Calculated properties

* a-As43Se17S40: r²SCAN+rVV10 (remark: a learned potential made the glass; this method failed its lab check; its conductivities tend to be low) Allen-Feldman thermal conductivity at 300 K 0.165 W/(m K), thermal diffusivity at 300 K 0.117 mm²/s
* a-Ge5Te55Se40: r²SCAN+rVV10 (remark: a learned potential made the glass; this method failed its lab check; its conductivities tend to be low) Allen-Feldman thermal conductivity at 300 K 0.132 W/(m K), thermal diffusivity at 300 K 0.110 mm²/s
* amorphous 70.5ZrO2·13.6Ta2O5·15.9HfO2: r²SCAN+rVV10 (remark: a learned potential made the glass; this method failed its lab check; its conductivities tend to be low) Allen-Feldman thermal conductivity at 300 K 0.927 W/(m K), thermal diffusivity at 300 K 0.371 mm²/s
* a-Ga23Ge10Se54S13: r²SCAN+rVV10 (remark: a learned potential made the glass; this method failed its lab check; its conductivities tend to be low) Allen-Feldman thermal conductivity at 300 K 0.180 W/(m K), thermal diffusivity at 300 K 0.128 mm²/s
* a-(ZrO2)0.58(HfO2)0.42: r²SCAN+rVV10 (remark: a learned potential made the glass; this method failed its lab check; its conductivities tend to be low) Allen-Feldman thermal conductivity at 300 K 0.939 W/(m K), thermal diffusivity at 300 K 0.368 mm²/s
* a-Ge13Se87: r²SCAN+rVV10 (remark: a learned potential made the glass; this method failed its lab check; its conductivities tend to be low) Allen-Feldman thermal conductivity at 300 K 0.126 W/(m K), thermal diffusivity at 300 K 0.0996 mm²/s
* a-Ga22Te21Se27S30: r²SCAN+rVV10 (remark: a learned potential made the glass; this method failed its lab check; its conductivities tend to be low) Allen-Feldman thermal conductivity at 300 K 0.160 W/(m K), thermal diffusivity at 300 K 0.117 mm²/s
* a-Sn12Ge35S53: r²SCAN+rVV10 (remark: a learned potential made the glass; this method failed its lab check; its conductivities tend to be low) Allen-Feldman thermal conductivity at 300 K 0.229 W/(m K), thermal diffusivity at 300 K 0.149 mm²/s
* amorphous 44.9La2O3·24.6Al2O3·30.5SrO: r²SCAN+rVV10 (remark: a learned potential made the glass; this method failed its lab check; its conductivities tend to be low) Allen-Feldman thermal conductivity at 300 K 0.704 W/(m K), thermal diffusivity at 300 K 0.338 mm²/s
* amorphous 39.6In2O3·50.7SnO2·9.7Ga2O3: r²SCAN+rVV10 (remark: a learned potential made the glass; this method failed its lab check; its conductivities tend to be low) Allen-Feldman thermal conductivity at 300 K 0.783 W/(m K), thermal diffusivity at 300 K 0.318 mm²/s
* amorphous 74SiO2·26SrO: r²SCAN+rVV10 (remark: a learned potential made the glass; this method failed its lab check; its conductivities tend to be low) Allen-Feldman thermal conductivity at 300 K 0.684 W/(m K), thermal diffusivity at 300 K 0.376 mm²/s
* amorphous Zr60Y40 oxide: r²SCAN+rVV10 (remark: a learned potential made the glass; this method failed its lab check; its conductivities tend to be low) Allen-Feldman thermal conductivity at 300 K 0.990 W/(m K), thermal diffusivity at 300 K 0.403 mm²/s
* amorphous 60Al2O3·40Ta2O5: r²SCAN+rVV10 (remark: a learned potential made the glass; this method failed its lab check; its conductivities tend to be low) Allen-Feldman thermal conductivity at 300 K 0.808 W/(m K), thermal diffusivity at 300 K 0.360 mm²/s
* a-Ge31Se57S12: r²SCAN+rVV10 (remark: a learned potential made the glass; this method failed its lab check; its conductivities tend to be low) Allen-Feldman thermal conductivity at 300 K 0.153 W/(m K), thermal diffusivity at 300 K 0.121 mm²/s
* amorphous 41.8Al2O3·41.1TiO2·17HfO2: r²SCAN+rVV10 (remark: a learned potential made the glass; this method failed its lab check; its conductivities tend to be low) Allen-Feldman thermal conductivity at 300 K 1.21 W/(m K), thermal diffusivity at 300 K 0.475 mm²/s
* amorphous Ge24Se55Te21: r²SCAN+rVV10 (remark: a learned potential made the glass; this method failed its lab check; its conductivities tend to be low) Allen-Feldman thermal conductivity at 300 K 0.130 W/(m K), thermal diffusivity at 300 K 0.106 mm²/s